First-principles data

tetragonal TiCo5Ga2 (I4/mmm) by r2SCAN -> quadrupole coupling size (Ga) 14.8 MHz, highest NQR line (Ga) 7.40 MHz
LaMgRh2Si2 (P-3m1) by r2SCAN -> quadrupole coupling size (Mg) 11.4 MHz, highest NQR line (Mg) 3.41 MHz, field gradient Vzz (Rh) 2.16 ×10²¹ V/m², field gradient's asymmetry (Rh) 0.00, field gradient Vzz (Si) -1.15 ×10²¹ V/m², field gradient's asymmetry (Si) 0.00
Sr2Au2Sb (Immm) by r2SCAN+rVV10 -> quadrupole coupling size (Sb) 279 MHz, highest NQR line (Sb) 83.3 MHz
monoclinic Ag3SnSe2S2 (C2) by r2SCAN+rVV10 -> quadrupole coupling size (S) 17.3 MHz, highest NQR line (S) 8.64 MHz
tetragonal Ta2Nb5Al (I4/mmm) by r2SCAN -> quadrupole coupling size (Al) 0.890 MHz, highest NQR line (Al) 0.267 MHz
hexagonal CaCu3Ga2 (P6/mmm) by r2SCAN -> quadrupole coupling size (Cu) 5.02 MHz, highest NQR line (Cu) 2.86 MHz, field gradient Vzz (Ga) -7.57 ×10²¹ V/m², field gradient's asymmetry (Ga) 0.00, quadrupole coupling size (Ga) 31.3 MHz, highest NQR line (Ga) 15.7 MHz
tetragonal RbNa2CrO4 (I-42m) by r2SCAN+U -> quadrupole coupling size (Na) 4.87 MHz, highest NQR line (Na) 2.44 MHz, field gradient Vzz (Cr) 9.68 ×10²¹ V/m², field gradient's asymmetry (Cr) 0.00, quadrupole coupling size (Cr) 35.1 MHz, highest NQR line (Cr) 17.6 MHz
orthorhombic BaSr2Al4 (Immm) by r2SCAN -> quadrupole coupling size (Sr) 8.65 MHz, highest NQR line (Sr) 1.43 MHz
monoclinic CaPuGe2O7 (C2) by r2SCAN+U -> quadrupole coupling size (Ge) 26.0 MHz, highest NQR line (Ge) 4.30 MHz
hexagonal CaPd2Ga (P63/mmc) by r2SCAN -> quadrupole coupling size (Pd) 54.7 MHz, highest NQR line (Pd) 16.4 MHz, field gradient Vzz (Ga) 9.95 ×10²¹ V/m², field gradient's asymmetry (Ga) 0.00, quadrupole coupling size (Ga) 41.2 MHz, highest NQR line (Ga) 20.6 MHz
trigonal KLiTiF6 (P312) by r2SCAN -> quadrupole coupling size (Li) 0.026 MHz, highest NQR line (Li) 0.013 MHz, field gradient Vzz (Ti) 0.182 ×10²¹ V/m², field gradient's asymmetry (Ti) 0.00, quadrupole coupling size (Ti) 1.08 MHz, highest NQR line (Ti) 0.232 MHz
tetragonal Pd7InSb2As2 (I4/mmm) by r2SCAN -> quadrupole coupling size (As) 78.5 MHz, highest NQR line (As) 39.2 MHz